Computed values

## reaction Ni(EtCp)* → Ni(cyclo[C(CHCH3)CHCHCHCH])* + H* on Si-terminated NiSi2(111)
harmonic transition-state theory on optB88-vdW//rev-vdW-DF2 results
remark: the same calculation in rev-vdW-DF2 missed its lab check on barriers
log10(k1/s⁻¹), forward step, T = 200 °C: 5.1
log10(k1/s⁻¹), forward step, T = 300 °C: 6.6
log10(k1/s⁻¹), forward step, T = 400 °C: 7.7

## amorphous porous organosilicate (SiCOH) with a 2:3 molar ratio of methyl groups to silicon (Si27C18O45H54 structural model), one He atom, most stable location in one simulation box, center-to-nearest-atom distance in undisturbed glass: 2.74 Å, shortest contact: He···H 2.78 Å
rev-vdW-DF2 on r2SCAN+rVV10 geometries results
remark: not checked against measurements; the glass is a bond-switching model
solution energy E_sol (gas-phase reference, negative = bound): -0.04 eV